{"compound": "SnOF2", "space_group": "Pca2_1, orthorhombic", "method": "r²SCAN+rVV10", "hole DOS effective mass [mₑ]": 8.5, "effective valence band density of states (300 K) [per cm³]": 6.2e+20, "splitting of the top two valence bands [eV]": 0.05}
{"compound": "ScPaCl6", "space_group": "C2/m", "method": "r²SCAN+rVV10", "hole DOS effective mass [mₑ]": 4.0, "effective valence band density of states (300 K) [per cm³]": 2e+20, "spacing between the uppermost valence band and the next one of like spin [eV]": 0.49}
{"compound": "BaSeS", "space_group": "Cmcm, orthorhombic", "method": "r²SCAN+rVV10", "hole DOS effective mass [mₑ]": 1.6, "effective valence band density of states (300 K) [per cm³]": 5e+19, "splitting of the top two valence bands [eV]": 0.68}
{"compound": "tetragonal SrCrO3", "method": "HSE06", "hole DOS effective mass [mₑ]": 4.3, "effective valence band density of states (300 K) [per cm³]": 2.3e+20}
{"compound": "AlHI", "space_group": "P-1, triclinic", "method": "r²SCAN+rVV10", "hole DOS effective mass [mₑ]": 0.98, "effective valence band density of states (300 K) [per cm³]": 2.5e+19, "splitting of the top two valence bands [eV]": 1.03}
{"compound": "Lu(OH)2Br", "space_group": "Pnma, orthorhombic", "method": "r²SCAN+rVV10", "hole DOS effective mass [mₑ]": 3.8, "effective valence band density of states (300 K) [per cm³]": 1.8e+20, "splitting of the top two valence bands [eV]": 0.00}
{"compound": "C4H8CdO6", "space_group": "P21/c", "method": "r²SCAN+rVV10", "hole DOS effective mass [mₑ]": 5.8, "effective valence band density of states (300 K) [per cm³]": 3.5e+20, "splitting of the top two valence bands [eV]": 0.00}
{"compound": "NaBeInF4", "space_group": "P21/m", "method": "r²SCAN+rVV10", "hole DOS effective mass [mₑ]": 3.1, "effective valence band density of states (300 K) [per cm³]": 1.4e+20, "splitting of the top two valence bands [eV]": 1.71}
{"compound": "C13H14Cl2N2Pb", "space_group": "P21/m", "method": "r²SCAN+rVV10", "hole DOS effective mass [mₑ]": 8.7, "effective valence band density of states (300 K) [per cm³]": 6.4e+20, "splitting of the top two valence bands [eV]": 0.00}
{"compound": "C10H8CdN6S2", "space_group": "Cmce", "method": "r²SCAN+rVV10", "hole DOS effective mass [mₑ]": 10, "effective valence band density of states (300 K) [per cm³]": 7.9e+20, "splitting of the top two valence bands [eV]": 0.00}
{"compound": "LaPI", "space_group": "C2/m, monoclinic", "method": "r²SCAN+rVV10", "hole DOS effective mass [mₑ]": 2.7, "effective valence band density of states (300 K) [per cm³]": 1.1e+20, "splitting of the top two valence bands [eV]": 0.16}
{"compound": "PbZrBr6", "space_group": "C2/m, monoclinic", "method": "r²SCAN+rVV10", "hole DOS effective mass [mₑ]": 2.4, "effective valence band density of states (300 K) [per cm³]": 9.3e+19, "splitting of the top two valence bands [eV]": 0.26}
{"compound": "PtSnO4", "space_group": "C2/m, monoclinic", "method": "r²SCAN+rVV10", "hole DOS effective mass [mₑ]": 4.6, "effective valence band density of states (300 K) [per cm³]": 2.5e+20, "splitting of the top two valence bands [eV]": 0.25}
{"compound": "Ag2CO2Br2", "space_group": "C2/m, monoclinic", "method": "r²SCAN+rVV10", "hole DOS effective mass [mₑ]": 5.3, "effective valence band density of states (300 K) [per cm³]": 3.1e+20, "splitting of the top two valence bands [eV]": 0.00}
{"compound": "P11H3", "space_group": "Cm, monoclinic", "method": "r²SCAN+rVV10", "hole DOS effective mass [mₑ]": 1.7, "effective valence band density of states (300 K) [per cm³]": 5.5e+19, "splitting of the top two valence bands [eV]": 0.48}
{"compound": "KBr7", "space_group": "Cmcm, orthorhombic", "method": "r²SCAN+rVV10", "hole DOS effective mass [mₑ]": 2.0, "effective valence band density of states (300 K) [per cm³]": 6.9e+19, "splitting of the top two valence bands [eV]": 0.00}
{"compound": "In2S5", "space_group": "C2/c, monoclinic", "method": "r²SCAN+rVV10", "hole DOS effective mass [mₑ]": 2.3, "effective valence band density of states (300 K) [per cm³]": 8.8e+19, "splitting of the top two valence bands [eV]": 0.00}
{"compound": "GaTeF", "space_group": "Pm, monoclinic", "method": "r²SCAN+rVV10", "hole DOS effective mass [mₑ]": 0.70, "effective valence band density of states (300 K) [per cm³]": 1.5e+19, "splitting of the top two valence bands [eV]": 0.07}
{"compound": "InTaOBr2Cl2", "space_group": "C2, monoclinic", "method": "r²SCAN+rVV10", "hole DOS effective mass [mₑ]": 2.6, "effective valence band density of states (300 K) [per cm³]": 1.1e+20, "splitting of the top two valence bands [eV]": 0.81}
{"compound": "TlTaOBr2Cl2", "space_group": "C2", "method": "r²SCAN+rVV10", "hole DOS effective mass [mₑ]": 0.75, "effective valence band density of states (300 K) [per cm³]": 1.6e+19, "splitting of the top two valence bands [eV]": 0.52}
{"compound": "Ge3As2P", "space_group": "C2/m, monoclinic", "method": "r²SCAN+rVV10", "hole DOS effective mass [mₑ]": 0.86, "effective valence band density of states (300 K) [per cm³]": 2e+19, "splitting of the top two valence bands [eV]": 0.48}
{"compound": "Pt2SnO6", "space_group": "C2/m, monoclinic", "method": "r²SCAN+rVV10", "hole DOS effective mass [mₑ]": 6.6, "effective valence band density of states (300 K) [per cm³]": 4.2e+20, "splitting of the top two valence bands [eV]": 0.54}
{"compound": "CaGeI4", "space_group": "C2/m, monoclinic", "method": "r²SCAN+rVV10", "hole DOS effective mass [mₑ]": 3.6, "effective valence band density of states (300 K) [per cm³]": 1.7e+20, "splitting of the top two valence bands [eV]": 0.57}
{"compound": "Ga2AlTe3", "space_group": "C2/m, monoclinic", "method": "r²SCAN+rVV10", "hole DOS effective mass [mₑ]": 1.1, "effective valence band density of states (300 K) [per cm³]": 2.7e+19, "splitting of the top two valence bands [eV]": 0.13}
{"compound": "CrTiBr6", "space_group": "C2/c", "method": "r²SCAN+U+rVV10", "hole DOS effective mass [mₑ]": 7.4, "effective valence band density of states (300 K) [per cm³]": 5e+20, "spacing between the uppermost valence band and the next one of like spin [eV]": 0.00}
{"compound": "C2H5N3NaO4PS", "space_group": "P-1, triclinic", "method": "r²SCAN+rVV10", "hole DOS effective mass [mₑ]": 17, "effective valence band density of states (300 K) [per cm³]": 1.7e+21, "splitting of the top two valence bands [eV]": 0.03}
{"compound": "Re2SeS3", "space_group": "P-1, triclinic", "method": "r²SCAN+rVV10", "hole DOS effective mass [mₑ]": 2.3, "effective valence band density of states (300 K) [per cm³]": 8.7e+19, "splitting of the top two valence bands [eV]": 0.14}
{"compound": "PuS2I2", "space_group": "C2/m, monoclinic", "method": "r²SCAN+rVV10", "hole DOS effective mass [mₑ]": 9.9, "effective valence band density of states (300 K) [per cm³]": 7.9e+20, "spacing between the uppermost valence band and the next one of like spin [eV]": 0.00}
{"compound": "LaSb3Te6", "space_group": "P2_1/m, monoclinic", "method": "r²SCAN+rVV10", "hole DOS effective mass [mₑ]": 0.93, "effective valence band density of states (300 K) [per cm³]": 2.3e+19, "splitting of the top two valence bands [eV]": 0.11}
{"compound": "GeSe", "space_group": "Cmcm, orthorhombic", "method": "r²SCAN+rVV10", "hole DOS effective mass [mₑ]": 0.44, "effective valence band density of states (300 K) [per cm³]": 7.3e+18, "splitting of the top two valence bands [eV]": 1.13}
{"compound": "ThTe3", "space_group": "Cmcm, orthorhombic", "method": "r²SCAN+rVV10", "hole DOS effective mass [mₑ]": 1.2, "effective valence band density of states (300 K) [per cm³]": 3.4e+19, "splitting of the top two valence bands [eV]": 0.25}
{"compound": "CaThBr6", "space_group": "C2/m", "method": "r²SCAN+rVV10", "hole DOS effective mass [mₑ]": 4.4, "effective valence band density of states (300 K) [per cm³]": 2.4e+20, "splitting of the top two valence bands [eV]": 0.06}